Simulation summary

Task: estimate the r2SCAN+D3(BJ) result for Li2H6S3O (space group Cm).
Answer: mean electron mass 0.61 m_e

Q: What does PET-OMAD-S (machine-learned potential) give for Mg₇In (space group P-6m2, #187)?
A: The elastic constant C44 is 16.19 GPa and the Poisson's ratio (Hill average) is 0.295.

Task: estimate the SOGGA result for CsHg2InSe4 (space group I222).
Answer: mean electron mass 0.30 m_e

Q: What does r2SCAN give for Nb₃CoRh₂ (space group C2/m, #12)?
A: The volume is 15.1 Å³/atom.

Q: What does r2SCAN+SOC give for a (100) slab of Mg₃Ru (space group I4/mmm, #139) (10.2 Å film)?
A: The calculated band gap is 0.00 eV.

Task: estimate the PBEsol result for the (11-20) surface of Ni2Cu4Al (space group R3m) (6.4 Å film) (remark: doubtful).
Answer: density of states within about 0.2 eV of the Fermi level 0.768 states/eV per atom and largest spin moment on one atom 0.436 μB

Q: What does r2SCAN give for the point defect V_Mg⁰ (site 2 of 3) in Mg₅Zn (space group P4/mmm, #123) (54-atom cell)?
A: The mean outward shift of the defect site's first shell of neighbours is -0.090 Å and the largest shift of a host atom is 0.327 Å.

Task: estimate the r2SCAN result for I substituting for Te (6-fold site) in BaZnTe2O7 (space group Ama2) (1 in 8).
Answer: lattice constant a 5.605 Å, lattice constant b 15.38 Å, lattice constant c 7.314 Å, mean distance from the doped site to its 6 nearest neighbours 2.028 Å and change in volume per atom 0.530 %

Task: estimate the HSE06 result for a (10-10)-oriented film of Mg₆MnGa₂ (about 14 Å thick (on the ordered crystal's own axes), with Sn for the outermost Ga) (remark: doubtful).
Answer: work function 3.96 eV

Q: What does r2SCAN give for O substituting for F (3-fold site) in Na2CrF4 (space group P21/c) (1 in 16)?
A: The net spin moment of the cell is 15 μB and the largest spin moment on one atom is 3.271 μB.

Task: estimate the OFR2 result for Ni₃Cu (space group P4/mmm, #123).
Answer: density of states within about 0.4 eV of the Fermi level 1.163 states/eV per atom, spin polarisation near the Fermi level -59.01 % and largest spin moment on one atom 0.647 μB

Q: What does PBEsol give for the (110) surface of HfTi3C2N2 (space group P4mm) (8.7 Å film)?
A: The work function is 3.44 eV.

Q: What does r2SCAN give for the point defect Mg_Ti (site 2 of 2) in Ti₄TaV₃C₄ (space group R3m, #160) (1 in 8)?
A: The lattice constant a is 5.995 Å, the lattice constant c is 14.49 Å, the mean distance from the doped site to its 3 nearest neighbours is 2.208 Å and the change in volume per atom is 1.140 %.

Q: What does r2SCAN+SOC give for SrNiAl₂ (space group R3m, #160)?
A: The density of states within about 0.4 eV of the Fermi level is 0.546 states/eV per atom.

Q: What does HSE06 give for a (110) slab of NiO₂F (space group C222₁, #20) (4.0 Å film)?
A: The largest spin moment on one atom is 1.596 μB.

Task: estimate the PBEsol result for the point defect Mg_Si in BaSi₂ (space group P6/mmm, #191) (1 in 24).
Answer: substitution energy 0.06 eV

Task: estimate the r2SCAN result for the point defect Br_Te (next to 3 Sc) in BaScCuTe₃ (space group P2₁/m, #11) (1 in 18).
Answer: lattice constant a 9.071 Å, lattice constant b 4.320 Å, lattice constant c 9.777 Å, mean distance from the doped site to its 3 nearest neighbours 3.049 Å and change in volume per atom -0.787 %

Q: What does r2SCAN+D3(BJ) give for a neutral S vacancy (site 2 of 4) in TiPt3S8 (space group P-3m1) (48-atom cell, from the pure elements)?
A: The defect formation energy is 2.20 eV.

Task: estimate the SG4 result for a (010) slab of Cs₂LiSb (space group Cmcm, #63) (21.8 Å film).
Answer: electron affinity 1.98 eV

Q: What does MS-PBEl give for the (110) surface of Cu3BiSe4 (space group Pmn21) (10.4 Å film) (remark: doubtful: it includes the strain energy of another functional's geometry)?
A: The surface energy is 0.17 J/m2.

Q: What does PBEsol give for CaIrZn₂ (space group Cmcm, #63)?
A: The energy of formation is -0.31 eV/atom.

Q: What does r2SCAN give for a (11-20) slab of Zr₄CuC₂N (space group R-3m, #166) (8.2 Å film)?
A: The surface energy is 2.50 J/m2.

Q: What does GAM give for the point defect As_Mg in B1 MgO (1 in 27)?
A: The substitution energy is 7.46 eV.

Task: estimate the r2SCAN result for a (100) slab of LaPtGa₂Al (space group Imm2, #44) (12.8 Å film).
Answer: density of states within about 0.2 eV of the Fermi level 0.537 states/eV per atom

Task: estimate the PBEsol result for a (11-20) slab of Co₄NiCu₂ (space group R-3m, #166) (6.2 Å film).
Answer: mean distance to the nearest neighbour 2.364 Å, distance between the film's outermost nuclei 4.919 Å and shortest distance between two atoms 2.323 Å

Q: What does PBEsol give for a (101) slab of Nb₄VGa₃ (space group I4/mcm, #140) (11.1 Å film)?
A: The work function is 4.08 eV.

Task: estimate the AM05 result for a neutral Mg vacancy (14-fold site) in Sr4Mg3Al (space group P4/mmm) (32-atom cell).
Answer: density of states within about 0.4 eV of the Fermi level 0.786 states/eV per atom

Q: What does HSE06 give for MgTeMoO₆ (space group P2₁2₁2, #18)?
A: The calculated band gap is 4.18 eV.

Task: estimate the r2SCAN result for a (100) slab of FeIr₂ (space group C2/m, #12) (18.6 Å film) (remark: not the ground state; doubtful).
Answer: work function 5.04 eV

Q: What does HSE06 give for a (010) slab of CuSnSbSe₃ (space group P2₁/m, #11) (10.0 Å film)?
A: The ionization energy is 5.18 eV.

Task: estimate the rVV10 result for a sheet of Tl2O2ClBr (space group Pmm2) (3 layers).
Answer: cleavage energy 0.30 J/m2

Task: estimate the r2SCAN+D3(BJ) result for the point defect Ga_Zn (site 2 of 4) in ordered ZnS₀.₇₅Se₀.₂₅ (space group Pmc2₁, #26) (1 in 16) (remark: doubtful: the moment doesn't fit the electron count, so bands are partly filled on this k-mesh).
Answer: net spin moment of the cell 0.766 μB and largest spin moment on one atom 0.211 μB